Q: What does rev-vdW-DF2 give for GeSb2S4 [R3m] (+4.5% uniaxial strain along [11-20])?
A: The energy relative to the unstrained structure is 9.026 meV per atom and the axial stress under uniaxial loading (tensile positive) is 2.805 GPa.

Q: What does DFT (PBE) give for Zr2TiSnS8 [C2/m] (+2.4% biaxial strain in the (100) plane)?
A: The energy relative to the unstrained structure is 4.936 meV per atom and the ⟨σ∥⟩ (tension positive) is 1.350 GPa.

Q: What does PET-OMat-S (machine-learned potential) give for Mg3Se2Te [P3m1] (biaxially strained by -1.5% in the (0001) plane)?
A: The energy relative to the unstrained structure is 2.971 meV per atom and the ⟨σ∥⟩ (tension positive) is -1.085 GPa.

Q: What does DFT (LDA) give for hexagonal yttrium oxide [P-3m1] ([11-20]–[0001] shear strain: +3%)?
A: The energy relative to the unstrained structure is 3.526 meV per atom and the σ_shear is 2.929 GPa.

Q: What does CHGNet 0.3.0+D3(BJ) (machine-learned potential) give for HfZrS2TeSe [Pm] (-3.6% (001) biaxial strain, out-of-plane dimension fixed)?
A: The energy relative to the unstrained structure is 14.15 meV per atom and the ⟨σ∥⟩ (tension positive) is -2.848 GPa.

Task: estimate the rigid-ion Morse (force field) result for CoNiO2 [R-3m] (biaxially strained by -3.6% in the (0001) plane).
Answer: energy relative to the unstrained structure 30.19 meV per atom and ⟨σ∥⟩ (tension positive) -15.25 GPa

Q: What does DFT (LDA) give for Zn5S4Te [I-4m2] (biaxially strained by -1.5% in the (001) plane)?
A: The energy relative to the unstrained structure is 2.988 meV per atom and the ⟨σ∥⟩ (tension positive) is -1.473 GPa.

Task: estimate the SevenNet-0+D3(BJ) (machine-learned potential) result for Y2ScGaN4 [R-3m] ([1-100] axis strained uniaxially by -3%).
Answer: energy relative to the unstrained structure 6.728 meV per atom and axial stress under uniaxial loading (tensile positive) -5.806 GPa

Task: estimate the DFT (r2SCAN) result for GaAl2PAs2 [I-4m2] (+3% biaxial strain in the (001) plane).
Answer: energy relative to the unstrained structure 14.87 meV per atom and ⟨σ∥⟩ (tension positive) 3.516 GPa

Task: estimate the GFN1-xTB (tight binding) result for W3MoSe8 [P-6m2] ([1-100] axis strained uniaxially by -0.75%).
Answer: energy relative to the unstrained structure 0.561 meV per atom and axial stress under uniaxial loading (tensile positive) -1.277 GPa

Q: What does DFT (PBEsol) give for α2-trititanium aluminide (biaxially strained by -1.5% in the (0001) plane)?
A: The energy relative to the unstrained structure is 6.299 meV per atom and the ⟨σ∥⟩ (tension positive) is -4.008 GPa.

Q: What does SevenNet-0 (machine-learned potential) give for nickel indium sulfide thiospinel ([111] axis strained uniaxially by -1.5%)?
A: The energy relative to the unstrained structure is 1.220 meV per atom and the axial stress under uniaxial loading (tensile positive) is -1.234 GPa.

Q: What does MACE-MPA-0 (machine-learned potential) give for BaCaMg4P4 [P2/m] (biaxially strained by +3% in the (100) plane)?
A: The energy relative to the unstrained structure is 15.65 meV per atom and the ⟨σ∥⟩ (tension positive) is 3.398 GPa.

Q: What does SevenNet-l3i5 (machine-learned potential) give for YGaAl2O6 [R32] (+3% biaxial strain in the (0001) plane)?
A: The energy relative to the unstrained structure is 21.97 meV per atom and the ⟨σ∥⟩ (tension positive) is 10.65 GPa.

Task: estimate the rVV10 result for α-SnSe [Pnma] (+3.6% shear strain between [001] and [100]).
Answer: energy relative to the unstrained structure 1.359 meV per atom and σ_shear 0.418 GPa

Task: estimate the PET-OMat-S (machine-learned potential) result for CdHgSSe [P3m1] ([11-20] axis strained uniaxially by -0.75%).
Answer: energy relative to the unstrained structure 0.203 meV per atom and axial stress under uniaxial loading (tensile positive) -0.314 GPa

Task: estimate the DFT (PBEsol) result for SnSi6C7 [R3m] ([0001] axis strained uniaxially by +2.4%).
Answer: energy relative to the unstrained structure 9.426 meV per atom and axial stress under uniaxial loading (tensile positive) 11.28 GPa

Task: estimate the GFN1-xTB (tight binding) result for SiGeC2 [P-6m2] (biaxially strained by -1.5% in the (10-10) plane).
Answer: energy relative to the unstrained structure 4.132 meV per atom and ⟨σ∥⟩ (tension positive) -2.453 GPa

Q: What does PET-OMAD-S (machine-learned potential) give for 4H-germanium (biaxially strained by +1% in the (0001) plane)?
A: The energy relative to the unstrained structure is 1.926 meV per atom and the ⟨σ∥⟩ (tension positive) is 1.328 GPa.

Task: estimate the DFT (PBE) result for Pb2SSe [R-3m] (biaxially strained by +1% in the (11-20) plane).
Answer: energy relative to the unstrained structure 1.569 meV per atom and ⟨σ∥⟩ (tension positive) 0.901 GPa

Task: estimate the DFT (PBEsol) result for a sheet of MoTe2 (+1% biaxial strain in its plane).
Answer: energy relative to the unstrained structure 2.089 meV per atom and mean in-plane 2D stress (positive = tensile) 1.069 N/m

Task: estimate the r2SCAN+D3(BJ) result for magnesium germanium nitride [P3m1] ([0001] axis strained uniaxially by +1.6%).
Answer: energy relative to the unstrained structure 2.465 meV per atom and axial stress under uniaxial loading (tensile positive) 4.320 GPa

Q: What does PET-OMat-S (machine-learned potential) give for HfWO5 [Pmn21] (biaxially strained by +2% in the (010) plane) (remark: doubtful)?
A: The energy relative to the unstrained structure is 12.31 meV per atom and the ⟨σ∥⟩ (tension positive) is 6.599 GPa.

Q: What does DFT (PBEsol) give for aluminum tantalate [Cmc21] (+1.5% (001) biaxial strain, out-of-plane dimension fixed)?
A: The energy relative to the unstrained structure is 6.694 meV per atom and the ⟨σ∥⟩ (tension positive) is 5.829 GPa.